First-principles data

crystal, space group, case, theory, calculated band gap [eV], experimental value
monoclinic Rb₂LaBiS₄, No. 10, -, HSE06, 2.67, -
zincblende SiGe, No. 216, (111)-plane biaxial strain: +0.5%, r²SCAN, 0.75, "Si0.5Ge0.5 (alloy, amorphous): optical gap 1.45 eV (film, hydrogenated a-Si,Ge:H, about 50 at.% Ge, glow discharge, Tauc plot)"
hexagonal K₃P, No. 194, (0001)-plane biaxial strain: +1.2%, PBEsol, 0.24, -
diamond (C), -, -, M08-HX, 7.85, "band gap 5.4 eV (diamond, 300 K)"
monoclinic CdAl₂GeSbAs₃, No. 8, -, r2SCAN0, 2.14, -
hexagonal BCl₃, No. 176, under 2 GPa pressure, rVV10, 4.09, -
trigonal MgMn₂P₂, No. 164, -, PBEsol+U+SOC, 0.00, -
rhombohedral MnCdSe₂, No. 166, -, PBEsol, 0.00, -
triclinic BeCdZn₄S₂TeSe₃, No. 1, -, PBEsol, 1.35, -
rhombohedral Sc₂Cu₃In₂, No. 166, -, r²SCAN, 0.00, -
trigonal ScIn₂N₃, No. 156, (0001)-plane biaxial strain: +2%, HSE06, 1.53, -
TiAs2S6, R3, -, SCAN0, 3.09, -